Computed values

NiSi2 (Fm-3m), (111) surface, 15.6 Å film
functional: DFT (LDA)
remark: doubtful: it includes the strain energy of another functional's geometry
surface energy: 1.28 J/m²

cubic lithium bismuthide (Fm-3m, no. 225)
functional: DFT-PBE
lattice constant a: 6.727 Å
measured: a = 6.721 Å (cubic BiF3 type)

Na2La2Sb2O (Imm2, no. 44)
functional: DFT-PBE
volume: 27.5 Å³ per atom

KO3Cl phase II, (11-20) surface, slab thickness = 11.4 Å
functional: DFT-r2SCAN
ionization potential: 6.70 eV